| Crystal | Symmetry | Case | Functional | Remark | Computed electronic band gap [eV] | experiment |
|---|---|---|---|---|---|---|
| trimagnesium diarsenide | Pn-3m | +2.4% biaxial strain in the (001) plane, other dimensions held | r²SCAN | - | 0.91 | unstrained Mg3As2 (cubic, Ia-3): band gap = 2.6 eV |
| GeTi3O8 | P312 | - | r²SCAN | - | 4.03 | - |
| zirconium(IV) bromide | P2/c | -3% biaxial strain in the (001) plane | GLLB-SC | - | 4.64 | - |
| PbZn5Se3Te3 | P3m1 | - | HSEsol | doubtful: the gap is so narrow that the bands may be crossed or inverted | 0.13 | - |